Computed values

compound  space group  functional  formation energy [eV per atom]
rhombohedral Zr2S3Cl  #166  r2SCAN  -1.80